Simulation summary

Compound & Space group & Theory & Remark & Largest local magnetic moment (spin contribution) [μB] \\
\hline
TlMoOCl4 & C2, no. 5 & LDA & doubtful & 0.476 \\